Computed values

crystal & symmetry & theory & result \\
\hline
C8H12FeN2O4S & Pmc21 & r2SCAN+rVV10 & largest spin moment within a sphere 3.39 μB; best other order less best altermagnet -1.8 meV per magnetic atom \\
C8H20ClLiO8 & C2/c & r2SCAN+rVV10 & mean Bader basin volume (Li) 3.1 Å³; mean Bader basin volume (H) 6.4 Å³; mean Bader basin volume (C) 8.1 Å³; mean Bader basin volume (O) 14.6 Å³; mean Bader basin volume (Cl) 5.5 Å³ \\
Fr2CrBr4 & I4/mmm & r2SCAN+U+rVV10 & site moments (Cr) 3.65 μB \\
LaPtF7 & P21/c & r²SCAN & mean Bader basin volume (La) 17.8 Å³; mean Bader basin volume (Pt) 12.2 Å³; mean Bader basin volume (F) 15.1 Å³ \\
Zr2Rh5InB2 & P4/mbm & r²SCAN & mean Bader basin volume (Zr) 12.8 Å³; mean Bader basin volume (Rh) 16.8 Å³; mean Bader basin volume (In) 15.4 Å³; mean Bader basin volume (B) 7.8 Å³ \\
Sr3N & P63/mcm & r2SCAN+rVV10 & bulk modulus 20 GPa \\
SrO2 & C2/c & r2SCAN shifted to the HSE06 gap & onset of direct absorption at 1 per μm 5.36 eV; calculated onset above band gap 0.18 eV; onset of direct absorption at 10 per μm 5.64 eV; direct absorption at 589 nm 0.00 per μm; efficiency of an ideal solar cell 0.5 μm thick by direct absorption 0.0 % \\
VCr3Ni12 & P4/mmm & r²SCAN & mean Bader charge (V) 1.16 e; mean Bader charge (Cr) 0.84 e; mean Bader charge (Ni) -0.31 e \\
Cu6Si & R-3m & r²SCAN & interband ε2 (3 eV) 9.4; interband ε2 (5 eV) 6.9 \\
V2Co9Pd & P4/mmm & r²SCAN & field gradient Vzz (V) -0.16 ×10²¹ V/m²; field gradient's asymmetry (V) 0.00; quadrupole coupling size (V) 0.197 MHz; highest NQR line (V) 0.042 MHz \\
Zr4MnFe3 & P4/mmm & r²SCAN & unscreened plasma energy of free electrons 4.90 eV; least unscreened plasma energy over polarisations 4.20 eV; lowest plasmon 17.14 eV; sunlight absorbed by an opaque piece 43 %; daylight through a 10 nm film 26 %; width of hyperbolic range 0.00 eV \\
Ba2Pd2Pt & Immm & r²SCAN & unscreened plasma energy of free electrons 1.71 eV; least unscreened plasma energy over polarisations 1.43 eV; lowest plasmon 22.81 eV; sunlight absorbed by an opaque piece 52 %; daylight through a 10 nm film 34 %; width of hyperbolic range 0.00 eV \\
SrPt5As2 & Immm & r²SCAN & formation energy -0.5 eV per atom \\
Cs2ThSnTe4 & P2/m & r2SCAN+rVV10 & mean Bader basin volume (Cs) 41.0 Å³; mean Bader basin volume (Th) 24.7 Å³; mean Bader basin volume (Sn) 26.7 Å³; mean Bader basin volume (Te) 49.0 Å³ \\
Fe6Rh5Pd & Immm & r²SCAN & nearest neighbours (Fe–Rh) 2.58 Å; nearest neighbours (Fe–Pd) 2.61 Å \\
KNaNpO3 & P21/m & r²SCAN & electron effective mass 8.10 electron masses \\
Sr2Ir2CuSi3 & Amm2 & r²SCAN & elastic constant (C44) 68.1 GPa; elastic constant (C55) 63.0 GPa; elastic constant (C66) 89.5 GPa \\
TbAuSn & P63mc & r²SCAN & electrons per atom (filled shells, Sn 5p) 3.1; band centre from the Fermi level (filled shells, Sn 5p) -3.25 eV \\
Cu2CdGeSeS3 & Cm & HSE & calculated band gap 1.4 eV \\
HfZrNiSi2 & C2/m & r²SCAN & bulk modulus 170 GPa \\
HfFe3Zn9 & C2/m & r²SCAN & volume 14 Å³ per atom \\
URh2B2C & I4/mmm & r²SCAN & electrons per atom (filled shells, B 2p) 2.4; band centre from the Fermi level (filled shells, B 2p) -4.78 eV; electrons per atom (filled shells, C 2p) 3.2; band centre from the Fermi level (filled shells, C 2p) -4.65 eV \\
Cr3(PO4)2 & P21/c & r2SCAN+U & magnetic moment 0.0 μB per atom \\
Ho3Co2Ge3 & Cmcm & r²SCAN & nearest neighbours (Co–Ge) 2.37 Å; nearest neighbours (Ho–Ge) 2.89 Å \\
Yb2OsB6 & Pbam & r²SCAN & magnetic moment 0.0 μB per atom \\
Sc2Rh & Fddd & r²SCAN & resistivity times mean free path along worst axis 29.3 ×10⁻¹⁶ Ω m²; spin polarisation of current -26 % \\
CsCrO3Cl & Pnma & r²SCAN & hole mass (along a) 2.7 m_e; hole mass (along b) 9.2 m_e \\
CdIn2GeAs4 & I-42m & HSE & calculated least direct gap 0.47 eV; calculated band gap with spin-orbit coupling 0.38 eV; calculated least direct gap with spin-orbit coupling 0.38 eV \\
YNbFe4 & F-43m & HSE & calculated band gap 0.0 eV \\
C2H8Cl3CuN & P-1 & r2SCAN+rVV10 & electrons per atom (filled shells, N 2p) 3.4; band centre from the valence band top (filled shells, N 2p) -7.46 eV; electrons per atom (filled shells, H 1s) 0.6; band centre from the valence band top (filled shells, H 1s) -5.61 eV; electrons per atom (filled shells, Cu 3d) 9.4; band centre from the valence band top (filled shells, Cu 3d) -2.08 eV \\
Ag3SnTe4 & Pmn21 & r2SCAN+rVV10 & plasma frequency 2.06 eV; rms Fermi velocity 3.35 ×10⁵ m/s; resistivity times mean free path 40.9 ×10⁻¹⁶ Ω m²; lowest plasma frequency 1.86 eV; highest plasma frequency 2.15 eV; resistivity times mean free path along best axis 37.6 ×10⁻¹⁶ Ω m² \\
TiNiIr & P63/mmc & r²SCAN & shear modulus 109 GPa; Young's modulus 285 GPa; Poisson ratio 0.31; density 12.6 g/cm³; hydrostatic bulk modulus 251 GPa; universal anisotropy index 0.32 \\